Compound  Space group  Method  Remark  Result
cubic La-Ag-Au-Sn compound LaAgAuSn  #216  r2SCAN  -  interband ε2 (0.5 eV) 42; interband ε2 (0.75 eV) 37; interband ε2 (1 eV) 30; interband ε2 (1.25 eV) 36; interband ε2 (1.5 eV) 30; interband ε2 (2 eV) 9.0
triclinic BaPuO₄(OH)·H₂O  #2  r2SCAN+U  -  volume 13 Å³/atom
rhombohedral strontium iridium germanide (Sr₂Ir₃Ge)  #166  r2SCAN  -  interband ε2 (0.5 eV) 67; interband ε2 (0.75 eV) 71; interband ε2 (1 eV) 50; interband ε2 (1.25 eV) 37; interband ε2 (1.5 eV) 32; interband ε2 (2 eV) 22
tetragonal AuCu₂GeSe₄  #121  r2SCAN  -  reflectance (450 nm) 26 %; reflectance (550 nm) 23 %; reflectance (633 nm) 27 %; reflectance (650 nm) 28 %
tetragonal calcium ruthenium copper germanide (Ca₂Ru₃CuGe₄)  #115  r2SCAN  -  mean Bader basin volume (Ca) 13.6 Å³; mean Bader basin volume (Ru) 19.9 Å³; mean Bader basin volume (Cu) 14.8 Å³; mean Bader basin volume (Ge) 19.3 Å³
monoclinic NaH₅P₂O₆  #9  r2SCAN  -  hole mass (at 7° from the normal to the ab plane) 3.2 m_e; hole mass (at 7° from a) 4.9 m_e; hole mass (along b) 4.9 m_e
Zn2InF8  P-1  r2SCAN+rVV10  -  bulk over shear modulus 2.37; longitudinal sound speed 3.76 km/s; transverse sound speed 1.96 km/s; mean sound speed 2.19 km/s; Debye temperature 280 K; minimum lattice thermal conductivity 0.79 W/(m K)
trigonal barium chromium osmium oxide (BaCrOsO₆)  #149  r2SCAN  -  hole mass (in the ab plane) 0.64 m_e
monoclinic lanthanum iridium silicide (La₄IrSi)  #11  r2SCAN  -  volume 30 Å³/atom
rhombohedral sodium silver neodymium iodide (Na₂AgNdI₆)  #146  HSE06  4f levels left out  computed least direct gap 4.09 eV; computed band gap with spin-orbit coupling 3.66 eV; computed least direct gap with spin-orbit coupling 3.82 eV
BaAuIn2Sn  I4mm  r2SCAN  -  shear modulus 21.4 GPa; Young's modulus 56.4 GPa; Poisson ratio 0.32; density 8.06 g/cm³; hydrostatic bulk modulus 51.6 GPa; universal anisotropy index 0.40
orthorhombic nickel palladium telluride (NiPdTe)  #62  r2SCAN  -  plasma frequency 3.54 eV; rms Fermi velocity 3.98 ×10⁵ m/s; resistivity times mean free path 17.5 ×10⁻¹⁶ Ω m²; lowest plasma frequency 3.08 eV; highest plasma frequency 4.29 eV; resistivity times mean free path along best axis 12.9 ×10⁻¹⁶ Ω m²
LiCrSnCl6  P-31c  r2SCAN+U  -  band centre from the valence band top (filled shells, Cl 3p) -2.73 eV
orthorhombic titanium tungsten boride (TiWB)  #63  r2SCAN  -  resistivity times mean free path along worst axis 26.0 ×10⁻¹⁶ Ω m²
monoclinic palladium gallium iodide (PdGa₂I₈)  #12  r2SCAN+rVV10  -  elastic constant (C44) 3.9 GPa; elastic constant (C55) 10.5 GPa; elastic constant (C66) 4.9 GPa; elastic constant (C15) 7.0 GPa; elastic constant (C25) 0.0 GPa; elastic constant (C35) 1.4 GPa
Ir3Zn5  Cmmm  r2SCAN  -  reflectance (450 nm) 51 %; reflectance (550 nm) 53 %; reflectance (633 nm) 54 %; reflectance (650 nm) 54 %